triclinic CaZnMn(AsO4)2(OH)·H2O (P1) was studied in r2SCAN+U, where its distance to the next valence band of its spin equals 0.50 eV.